According to DFT-LDA, GaAl2P3 in P3m1, trigonal has a bulk modulus K of 89 GPa.